r²SCAN gives ScCuSiS$_{4}$ in I$\bar{4}$ a shear modulus of 14 GPa and a Young's modulus of 37 GPa. r²SCAN+rVV10 gives MoTiSe$_{2}$S$_{2}$ in P3m1 a shear modulus of 27 GPa and a Young's modulus of 67 GPa. r²SCAN with spin-orbit coupling in second variation gives hexagonal SnFe$_{3}$ an orbital moment of the most magnetic atom in r2SCAN of 0.057 μB. r²SCAN+rVV10 predicts that YSbSe4 in Pc has a formation energy of -1.05 eV per atom.